Simulation summary

We ran HSE06 + spin-orbit coupling on negative charge carriers (e⁻) in vacancy-ordered double perovskite Cs2TeI6 and found that its Seebeck coefficient at 600 K and a carrier concentration of 1e+18 cm⁻³ is -545 μV K⁻¹, its Seebeck coefficient at 600 K and a carrier concentration of 1e+19 cm⁻³ is -348 μV K⁻¹, its Seebeck coefficient at 600 K and a carrier concentration of 1e+20 cm⁻³ is -165 μV K⁻¹ and its Seebeck coefficient at 600 K and a carrier concentration of 1e+21 cm⁻³ is -37 μV K⁻¹.

We ran DFT (r2SCAN) on Nd2MgRuO6 (P21/c) and found that its mass-specific isochoric heat capacity at 298 K is 0.387 J/(g K).

We ran HSE06 + spin-orbit coupling on negative charge carriers (e⁻) in BaSrMgAsP (Cmc21, orthorhombic) and found that its Seebeck coefficient at 600 K and a carrier concentration of 1e+18 cm⁻³ is -489 μV K⁻¹, its Seebeck coefficient at 600 K and a carrier concentration of 1e+19 cm⁻³ is -294 μV K⁻¹, its Seebeck coefficient at 600 K and a carrier concentration of 1e+20 cm⁻³ is -123 μV K⁻¹ and its Seebeck coefficient at 600 K and a carrier concentration of 1e+21 cm⁻³ is -55 μV K⁻¹.

We ran DFT (r2SCAN) on CuSnIrS4 (Imma, orthorhombic) and found that its maximum phonon frequency is 389 cm-1, its highest longitudinal-optic mode frequency at the Brillouin zone centre is 389 cm-1, its phonon band center is 229 cm-1, its θ_D (from mean phonon frequency) is 439 K, its largest gap in the vibrational density of states (VDOS) is 12 cm-1 and its phonon zero-point energy E_ZP is 42.6 meV atom⁻¹.